First-principles data

1. Pd3In2S2 [R-3m]: HSE density of states within about 0.4 eV of the Fermi level 0.320 states/eV per atom
2. Pt2Pd2Ni5 [C2/m], (100) surface plane, 20.8 Å film: r²SCAN work function 4.65 eV